Computed values

A sheet of WS2 (+2% biaxial strain in its plane) was studied in WC, where its VBM depth below vacuum equals 5.67 eV.

Within HSE06 hybrid DFT, a sheet of CrPS4 is found to have a VBM depth below vacuum of 6.59 eV.

A sheet of BiSbSe2Te (+1% biaxial strain in its plane) was studied in DFT (PBEsol), where its VBM depth below vacuum equals 5.65 eV.

A sheet of PbSnSSe (+2.25% biaxial strain in its plane) was studied in r2SCAN meta-GGA (remark: doubtful), where its VBM depth below vacuum equals 3.86 eV.

A sheet of MoTe2 was studied in DFT (PBE), where its VBM depth below vacuum equals 4.89 eV.

Within HSE03, a sheet of SnSe (+1% biaxial strain in its plane) (remark: doubtful: the k-points may have missed a band edge, or a crossing of bands) is found to have a VBM depth below vacuum of 4.48 eV.

A sheet of Ti2ZrS6 was studied in optB86b-vdW, where its VBM depth below vacuum equals 6.02 eV.

A sheet of HfSSe was studied in rSCAN (remark: doubtful), where its VBM depth below vacuum equals 6.04 eV.